First-principles data

With HSE06 hybrid DFT, we obtain for a C dangling bond (backed by three Si, a C adatom over a second-layer C) with added F near the interface of SiO2 on the polar faces of 4H-SiC (0.4 Å into the amorphous SiO2 from interface 1, the Si face, (0001), of 4H-SiC against SiO2) (remark: one site in one model; shallow levels aren't counted; a lower structure may be missing) a stable charge across the gap of 4H-SiC of 0.00 e.